TiMg2B4O [No. 166] by PBE => E_form -1.06 eV/atom